{"formula": "clean TiN(100)", "case": "surface Ti atom (bonded to H and 5 N; 0.1 Å below the adsorbate-free surface's top heavy atom) beside intact adsorbed SiH(NMe2)3, areal coverage of 0.86 per square nanometer", "xc": "RPBE ΔSCF on r²SCAN+rVV10 geometries", "remark": "its lab check passed, but had no case like this; its calibration, in a metal, may not carry over", "Ti 2p3/2 core-electron binding energy (CEBE) from EF on a scale anchored to one measured line [eV]": 454.76}